DFT results

BaSrLuBiO6 in #216
functional: DFT-HSE06
remark: doubtful: the cell and its end members may not have kept one structure
alloy formation enthalpy from the Fm-3m parent compounds Ba2LuBiO6 and Sr2LuBiO6: 2.202 meV atom⁻¹